Simulation summary

[DFT-r2SCAN] La2ZnAl (P4/mmm), (100) surface, ending in half a plane of ZnAl over 2 La: outer atoms move out from slab middle (Zn) = -0.08 Å, outer atoms move out from slab middle (Al) = -0.43 Å
[DFT-r2SCAN] TaW7 (211) (Im-3m), a half layer of W termination above TaW3: outer atoms move out from slab middle (W) = -0.24 Å
[DFT-r2SCAN] Cs2Ca3(SO4)4 (100) (P21/c), O termination above SO2: outer atoms move out from slab middle (O) = -0.15 Å
[DFT-r2SCAN] Pd2ZrGa (100) (Fm-3m), a half layer of Pd termination above ZrGa: outer atoms move out from slab middle (Pd) = -0.26 Å
[DFT-r2SCAN] AlB2-type manganese diboride (0001), a half layer of Mn termination above 2 B: outer atoms move out from slab middle (Mn) = -0.28 Å
[DFT-r2SCAN] 6H-zinc sulphide (21-30) (P63mc), ZnS termination above ZnS: outer atoms move out from slab middle (S) = 0.19 Å
[r2SCAN+U] Cd2Mn3O8 (100) (C2/m), Cd termination above 4 O: outer atoms move out from slab middle (Cd) = -0.52 Å
[r2SCAN+rVV10] B1 barium selenide (110), BaSe termination above BaSe: outer atoms move out from slab middle (Ba) = -0.13 Å, outer atoms move out from slab middle (Se) = -0.08 Å
[DFT-r2SCAN] V3Te (110) (Pm-3n), a half layer of Te termination above V: outer atoms move out from slab middle (Te) = 0.10 Å
[DFT-r2SCAN] B27-titanium monoboride (101), Ti termination above Ti and B: outer atoms move out from slab middle (Ti) = -0.20 Å
[DFT-r2SCAN] MgZn2F6 (110) (P42/mnm), 3 F termination above Mg2Zn4F6: outer atoms move out from slab middle (F) = -0.01 Å
[DFT-r2SCAN] Eu3Ag2 (100) (P4/mbm), a half layer of Eu termination above Ag: outer atoms move out from slab middle (Eu) = 0.04 Å